{"formula": "H diffusion along the coincidence interface of Mo(110) with two sheets of graphene", "case": "lattice-matched at 16:22 surface cells with a 6.2° twist, mismatch strain of -0.1% and -2.6% taken up by graphene", "xc": "rev-vdW-DF2", "remark": "the same calculation in r2SCAN missed its lab check; an idealized interface", "segregation energy, E_seg, with respect to the most stable bulk site in Mo (negative for attraction) [eV]": -0.99}
{"formula": "single F atom adsorbed on clean NiAl(110)", "xc": "r2SCAN+rVV10", "shortest interatomic distance to Al at the top of the lowest hopping barrier [Å]": 1.74, "adatom height at the transition state of the easiest hop, relative to the clean surface's outermost atom [Å]": 1.57, "net atomic charge from Bader analysis at the saddle of the easiest hop [e]": -0.92, "absolute Hirshfeld spin moment of the adatom at the saddle point of the easiest hop [Bohr magnetons]": 0.00}
{"formula": "Hf at the Σ9 (221)[1-10] symmetric tilt grain boundary in fcc Cu", "case": "one solute atom per 0.77 nm²", "xc": "PBEsol", "remark": "only its sign in r2SCAN was checked against measurements", "Rice-Wang ΔW_sep per solute, most favorable free-surface site on either side of the fracture (< 0 embrittling) [eV]": 0.24}
{"formula": "Si(111) surface with each topmost Si atom bonded to one H atom", "case": "etch step (*Si)GeF3 → *SiF + GeF2(g) (GeF2 leaving), simulation cell of 1.15 nm²", "xc": "r2SCAN+rVV10", "remark": "its k-points omit Γ, so the gap may be too wide", "E_LUMO − E_vac of the slab (after the step, any gaseous product desorbed) [eV]": -3.83}